Simulation summary

Crystal	Symmetry	Method	Remark	Alloy formation enthalpy from the C2/m parent compounds K4AgAuSb2 and K4AgAuAs2 [meV atom⁻¹]
AgAsAuK4Sb	Cm	DFT-PBE	doubtful: it includes the strain energy of another functional's geometry	2.431